DFT results

amorphous In-Ga-Zn-O (In:Ga:Zn = 3:1:1), O atom (bonded to 1 In, 1 Ga and 1 Zn; 2.21 Å from the defect) at interstitial H (charge +1; as a hydroxyl; nearest metals Ga at 2.4 Å, Zn at 2.7 Å, Zn at 2.8 Å, Zn at 2.9 Å and Ga at 3.0 Å); HSE06 on r2SCAN geometries (remark: such values missed their lab check; a learned potential made the glass); ¹⁷O quadrupole coupling constant (C_Q): 4.34 MHz
a-In-Zn-O (cation ratio In:Zn = 2:1), O atom (bonded to 3 In; 3.36 Å from the defect) at interstitial H (charge -1; as H on metal; nearest metals Zn at 1.6 Å, In at 2.1 Å, In at 3.1 Å, In at 3.6 Å and Zn at 3.6 Å); DFT-r2SCAN (remark: such values missed their lab check; a learned potential made the glass; usually not the lowest form at this charge); ¹⁷O quadrupole coupling constant (C_Q): 5.06 MHz; electric-field-gradient (EFG) asymmetry η: 0.67
non-crystalline InGaZnO4 formed by cooling at 3 kelvin per picosecond, O atom (bonded to 1 In, 2 Ga and 1 Zn; 3.23 Å from the defect) at interstitial H (charge +1; as a hydroxyl; nearest metals In at 2.3 Å, Zn at 2.4 Å, Zn at 2.4 Å, Ga at 2.7 Å and In at 2.8 Å); LAK on r2SCAN geometries (remark: such values missed their lab check; a learned potential made the glass; includes a lasting rearrangement of the glass); ¹⁷O quadrupole coupling constant (C_Q): -2.46 MHz
In2O3 in the amorphous state, O atom (bonded to 4 In; 2.53 Å from the defect) at an O vacancy holding one H (charge -1; as H on metal; the missing O was bonded to 3 In; nearest metals In at 1.4 Å, In at 1.9 Å, In at 2.3 Å, In at 3.1 Å and In at 3.8 Å); DFT-r2SCAN (remark: such values missed their lab check; a learned potential made the glass; metals trap two of the electrons, and in HSE06 such forms are almost never as stable as charge +1); ¹⁷O quadrupole coupling constant (C_Q): -0.76 MHz; electric-field-gradient (EFG) asymmetry η: 0.85
amorphous In-Ga-Zn-O (In:Ga:Zn = 1:3:2), O atom (bonded to 1 In and 3 Zn at 2.02 to 2.04 Å), defect-free, quenched sample 7; DFT-r2SCAN (remark: such values missed their lab check; a learned potential made the glass); ¹⁷O quadrupole coupling constant (C_Q): -2.38 MHz; electric-field-gradient (EFG) asymmetry η: 0.48
amorphous Ga-Zn oxide (Ga:Zn = 1:1), O atom (bonded to 2 Ga and 1 Zn; 3.38 Å from the defect) at interstitial H (charge -1; as H on metal; nearest metals Zn at 1.7 Å, Zn at 1.9 Å, Ga at 2.4 Å, Ga at 3.2 Å and Zn at 3.3 Å); HSE06 on r2SCAN geometries (remark: such values missed their lab check; a learned potential made the glass; usually not the lowest form at this charge); ¹⁷O quadrupole coupling constant (C_Q): 5.00 MHz
a-In-Zn-O (cation ratio In:Zn = 1:2), O atom (bonded to 1 In and 3 Zn; 3.56 Å from the defect) at interstitial H (charge +1; as a hydroxyl; nearest metals Zn at 2.4 Å, Zn at 2.6 Å, Zn at 2.6 Å, In at 2.7 Å and In at 2.8 Å); LAK on r2SCAN geometries (remark: such values missed their lab check; a learned potential made the glass); ¹⁷O quadrupole coupling constant (C_Q): 2.04 MHz
amorphous In-Ga-Zn-O (In:Ga:Zn = 2:1:1), O atom (bonded to 1 In, 1 Ga and 1 Zn at 1.79 to 2.10 Å), defect-free, quenched sample 7; LAK on r2SCAN geometries (remark: such values missed their lab check; a learned potential made the glass); ¹⁷O quadrupole coupling constant (C_Q): 4.83 MHz
a-In-Ga-O (cation ratio In:Ga = 1:2), O atom (bonded to 1 In and 2 Ga at 1.84 to 2.23 Å), defect-free, quenched sample 2; DFT-r2SCAN (remark: such values missed their lab check; a learned potential made the glass); ¹⁷O quadrupole coupling constant (C_Q): 4.34 MHz; electric-field-gradient (EFG) asymmetry η: 0.69
amorphous Ga-Zn oxide (Ga:Zn = 1:5), O atom (bonded to 1 Ga and 2 Zn; to 1 Ga and 3 Zn without the defect; 3.82 Å from the defect) at interstitial H (charge +1; as a hydroxyl; nearest metals Zn at 2.3 Å, Zn at 2.4 Å, Zn at 2.5 Å, Zn at 2.7 Å and Zn at 2.7 Å); DFT-r2SCAN (remark: such values missed their lab check; a learned potential made the glass; includes a lasting rearrangement of the glass); ¹⁷O quadrupole coupling constant (C_Q): 4.67 MHz; electric-field-gradient (EFG) asymmetry η: 0.80
amorphous In-Ga-Zn-O (In:Ga:Zn = 3:2:1), O atom (bonded to 2 In and 1 Ga; to 2 In, 1 Ga and 1 Zn without the defect; 2.68 Å from the defect) at an O vacancy (charge +2; the missing O was bonded to 2 In and 1 Zn; nearest metals In at 2.3 Å, In at 2.6 Å, Zn at 2.8 Å, Ga at 2.9 Å and Ga at 3.4 Å); LAK on r2SCAN geometries (remark: such values missed their lab check; a learned potential made the glass; the sign means little, as η is near 1); ¹⁷O quadrupole coupling constant (C_Q): -3.71 MHz
a-In-Ga-O (cation ratio In:Ga = 1:5), O atom (bonded to 3 Ga; 3.71 Å from the defect) at an O vacancy (charge 0; the missing O was bonded to 3 Ga; nearest metals Ga at 1.5 Å, Ga at 1.6 Å, Ga at 2.2 Å, Ga at 3.5 Å and Ga at 3.9 Å); DFT-r2SCAN (remark: such values missed their lab check; a learned potential made the glass); ¹⁷O quadrupole coupling constant (C_Q): 4.90 MHz; electric-field-gradient (EFG) asymmetry η: 0.04
amorphous In-Ga-Zn-O (In:Ga:Zn = 1:1:4), O atom (bonded to 1 Ga and 3 Zn at 1.86 to 2.03 Å), defect-free, quenched sample 3; LAK on r2SCAN geometries (remark: such values missed their lab check; a learned potential made the glass); ¹⁷O quadrupole coupling constant (C_Q): -2.55 MHz
amorphous In-Ga-Zn-O (In:Ga:Zn = 5:1:3), O atom (bonded to 3 In and 1 Zn; 2.88 Å from the defect) at an O vacancy (charge +2; the missing O was bonded to 3 In and 1 Zn; nearest metals Zn at 2.1 Å, In at 2.5 Å, In at 2.8 Å, In at 2.9 Å and Zn at 3.2 Å); LAK on r2SCAN geometries (remark: such values missed their lab check; a learned potential made the glass; includes a lasting rearrangement of the glass); ¹⁷O quadrupole coupling constant (C_Q): -2.98 MHz
a-Ga-Zn-O (cation ratio Ga:Zn = 5:1), O atom (bonded to 2 Ga and 1 Zn at 1.83 to 1.99 Å) (the higher in coupling of 2 such), defect-free, quenched sample 2; DFT-r2SCAN (remark: such values missed their lab check; a learned potential made the glass); ¹⁷O quadrupole coupling constant (C_Q): 5.44 MHz; electric-field-gradient (EFG) asymmetry η: 0.45
amorphous In-Ga-Zn oxide (In:Ga:Zn = 4:1:1), O atom (bonded to 2 In, 1 Ga and 1 Zn at 1.96 to 2.10 Å), defect-free, quenched sample 4; r2SCAN with semicore states (remark: such values missed their lab check; a learned potential made the glass); ¹⁷O quadrupole coupling constant (C_Q): -2.21 MHz
amorphous In-Ga oxide (In:Ga = 3:1), O atom (bonded to 3 In; to 4 In without the defect; 3.50 Å from the defect) at interstitial H (charge +1; as a hydroxyl; nearest metals In at 2.7 Å, In at 2.8 Å, In at 2.8 Å, In at 3.0 Å and In at 3.0 Å); LAK on r2SCAN geometries (remark: such values missed their lab check; a learned potential made the glass; includes a lasting rearrangement of the glass); ¹⁷O quadrupole coupling constant (C_Q): -3.71 MHz
amorphous In-Ga-Zn-O (In:Ga:Zn = 4:2:3), O atom (bonded to 1 In, 2 Ga and 1 Zn; 2.89 Å from the defect) at an O vacancy (charge +2; the missing O was bonded to 2 In, 1 Ga and 1 Zn; nearest metals Ga at 2.1 Å, In at 2.4 Å, In at 2.5 Å, Zn at 2.7 Å and In at 3.0 Å); DFT-r2SCAN (remark: such values missed their lab check; a learned potential made the glass); ¹⁷O quadrupole coupling constant (C_Q): -1.82 MHz; electric-field-gradient (EFG) asymmetry η: 0.69
amorphous In-Ga-Zn-O (In:Ga:Zn = 10:1:1), O atom (bonded to 2 In and 1 Ga; 2.96 Å from the defect) at an O vacancy holding one H (charge +1; as H on metal; the missing O was bonded to 2 In and 1 Ga; nearest metals Ga at 2.0 Å, In at 2.4 Å, In at 2.7 Å, In at 3.1 Å and In at 3.3 Å); HSE06 on r2SCAN geometries (remark: such values missed their lab check; a learned potential made the glass); ¹⁷O quadrupole coupling constant (C_Q): 5.11 MHz
amorphous In-Zn oxide (In:Zn = 1:5), O atom (bonded to 1 In and 3 Zn; 3.55 Å from the defect) at interstitial H (charge +1; as a hydroxyl; nearest metals Zn at 2.4 Å, Zn at 2.4 Å, Zn at 2.6 Å, Zn at 2.7 Å and Zn at 2.7 Å); LAK on r2SCAN geometries (remark: such values missed their lab check; a learned potential made the glass); ¹⁷O quadrupole coupling constant (C_Q): 1.82 MHz
amorphous In-Ga-Zn oxide (In:Ga:Zn = 2:1:2), O atom (bonded to 1 In, 1 Ga and 1 Zn; to 2 In and 1 Ga without the defect; 2.38 Å from the defect) at an O vacancy (charge +2; the missing O was bonded to 3 In and 1 Zn; nearest metals In at 2.1 Å, Zn at 2.1 Å, In at 2.3 Å, In at 2.7 Å and In at 3.3 Å); DFT-r2SCAN (remark: such values missed their lab check; a learned potential made the glass; the sign means little, as η is near 1); ¹⁷O quadrupole coupling constant (C_Q): 4.62 MHz; electric-field-gradient (EFG) asymmetry η: 0.90
amorphous In-Ga-Zn oxide (In:Ga:Zn = 1:3:6), O atom (bonded to 1 Ga and 2 Zn; 3.83 Å from the defect) at interstitial H (charge -1; as a hydroxyl; nearest metals Zn at 2.4 Å, Zn at 2.4 Å, Zn at 2.6 Å, Zn at 2.7 Å and In at 2.7 Å); LAK on r2SCAN geometries (remark: such values missed their lab check; a learned potential made the glass; it may ionize in a larger cell; metals trap two of the electrons, and in HSE06 such forms are almost never as stable as charge +1); ¹⁷O quadrupole coupling constant (C_Q): 4.52 MHz
amorphous In-Ga-Zn-O (In:Ga:Zn = 3:1:2), O atom (bonded to 2 In and 2 Zn; 3.52 Å from the defect) at an O vacancy holding one H (charge -1; as H on metal; the missing O was bonded to 1 In, 1 Ga and 2 Zn; nearest metals Zn at 1.9 Å, Ga at 1.9 Å, Zn at 2.4 Å, In at 3.2 Å and Ga at 3.4 Å); LAK on r2SCAN geometries (remark: such values missed their lab check; a learned potential made the glass; it may ionize in a larger cell; metals trap two of the electrons, and in HSE06 such forms are almost never as stable as charge +1); ¹⁷O quadrupole coupling constant (C_Q): -1.50 MHz
a-In-Zn-O (cation ratio In:Zn = 1:3), O atom (bonded to 1 In and 3 Zn; 3.96 Å from the defect) at interstitial H (charge -1; as H on metal; nearest metals Zn at 1.6 Å, Zn at 1.9 Å, In at 2.7 Å, Zn at 2.9 Å and Zn at 2.9 Å); LAK on r2SCAN geometries (remark: such values missed their lab check; a learned potential made the glass; usually not the lowest form at this charge; includes a lasting rearrangement of the glass); ¹⁷O quadrupole coupling constant (C_Q): -0.79 MHz
a-In-Zn-O (cation ratio In:Zn = 1:1), O atom (bonded to 2 In and 2 Zn; 2.33 Å from the defect) at interstitial H (charge +1; as a hydroxyl; nearest metals Zn at 2.5 Å, In at 2.6 Å, In at 2.6 Å, Zn at 2.6 Å and Zn at 2.9 Å); DFT-r2SCAN (remark: such values missed their lab check; a learned potential made the glass; includes a lasting rearrangement of the glass); ¹⁷O quadrupole coupling constant (C_Q): 2.66 MHz; electric-field-gradient (EFG) asymmetry η: 0.51
amorphous In-Ga-Zn-O (In:Ga:Zn = 1:4:1), O atom (bonded to 2 In and 1 Ga; 4.00 Å from the defect) at an O vacancy (charge +2; the missing O was bonded to 1 In and 2 Ga; nearest metals In at 2.2 Å, Ga at 2.7 Å, Ga at 2.8 Å, In at 3.3 Å and Ga at 3.5 Å); LAK on r2SCAN geometries (remark: such values missed their lab check; a learned potential made the glass); ¹⁷O quadrupole coupling constant (C_Q): 4.13 MHz
amorphous In-Ga-Zn-O (In:Ga:Zn = 2:2:1), O atom (bonded to 1 Ga and 2 Zn at 1.85 to 2.00 Å), defect-free, quenched sample 7; r2SCAN with semicore states (remark: such values missed their lab check; a learned potential made the glass); ¹⁷O quadrupole coupling constant (C_Q): 3.38 MHz
amorphous In-Ga-Zn-O (In:Ga:Zn = 1:2:1), O atom (bonded to 2 In and 1 Ga; 3.80 Å from the defect) at an O vacancy holding one H (charge -1; as H on metal; the missing O was bonded to 1 In, 2 Ga and 1 Zn; nearest metals Ga at 1.8 Å, In at 2.0 Å, In at 2.2 Å, Zn at 2.5 Å and In at 3.2 Å); HSE06 on r2SCAN geometries (remark: such values missed their lab check; a learned potential made the glass; the structure isn't a minimum in HSE06; metals trap two of the electrons, and in HSE06 such forms are almost never as stable as charge +1); ¹⁷O quadrupole coupling constant (C_Q): 4.41 MHz
amorphous In-Ga-Zn oxide (In:Ga:Zn = 1:1:2), O atom (bonded to 3 Zn at 1.83 to 1.92 Å), defect-free, quenched sample 1; r2SCAN with semicore states (remark: such values missed their lab check; a learned potential made the glass); ¹⁷O quadrupole coupling constant (C_Q): 4.56 MHz
Ga2O3 in the amorphous state, O atom (neighbours Ga at 1.82 Å (which has 5 O), Ga at 1.84 Å (4 O), Ga at 1.89 Å (4 O); 3.07 Å from the defect) at an O vacancy (charge +2; the missing O was bonded to 3 Ga; nearest metals Ga at 2.2 Å, Ga at 2.4 Å, Ga at 2.7 Å, Ga at 3.4 Å and Ga at 3.5 Å); DFT-r2SCAN (remark: such values missed their lab check; a learned potential made the glass); ¹⁷O quadrupole coupling constant (C_Q): 4.98 MHz; electric-field-gradient (EFG) asymmetry η: 0.63